hexagonal LaFBr₂ [#194], +1.5% [112̄0] uniaxial strain by r2SCAN+D3(BJ) → lowest optical phonon at the zone centre (negative if imaginary) 17.25 cm⁻¹
orthorhombic Si₂CN₄ [#41], +1.2% [100] uniaxial strain by r2SCAN → lowest optical phonon at the zone centre (negative if imaginary) 100.1 cm⁻¹